DFT results

a Ge dangling bond (backed by three Ge) with added H near the interface of GeO2 on Ge(001) (model 2), 0.0 Å into the Ge from interface 2 by HSE06 (remark: one site in one model; a lower structure may be missing; not checked against measurements) → E_bind (E_F at Ge VBM, relative to interstitial H at 8.6 Å depth in Ge, positive = bound) 2.04 eV, H binding energy referenced to an interstitial site 8.6 Å inside the Ge (Fermi level at the center of the Ge bandgap, positive if favorable) 2.06 eV, hydrogen binding energy relative to its interstitial position 8.6 Å into the germanium (Fermi energy at the conduction-band minimum of Ge, positive if favourable) 1.41 eV